Calculated properties

orthorhombic ordered Nb0.25Ta0.75Si [Pmm2, No. 25] / PET-OMat-S (machine-learned potential) / cell volume per atom 16.1 A^3/atom
InGaS3 [Cm] / MACE-MPA-0 (machine-learned potential) / cell volume per atom 25.4 A^3/atom
Rb2PbSnCl6 [P4/m] / PET-OMat-S (machine-learned potential) / cell volume per atom 34.6 A^3/atom
monoclinic AlGa2B3N6 [Cm, No. 8] / DFT-PBEsol / cell volume per atom 8.4 A^3/atom